Computed values

Compound, Space group, Case, Functional, Total energy per atom referenced to zero strain [meV/atom], Axial stress under uniaxial loading (tensile positive) [GPa]
Ga2PAs, "Cm, no. 8", -1.5% uniaxial deformation along [100], GFN1-xTB (tight binding), 1.493, -1.384